* double perovskite lanthanum magnesium titanate, Mn substituting for Mg (MnMg): r2SCAN with HSE06 band edges (remark: further charges may be stable) number of unpaired electrons per defect of charge +5 0.00, number of unpaired electrons per defect of charge +2 3, number of unpaired electrons per defect of charge +1 4, number of unpaired electrons per defect of charge 0 5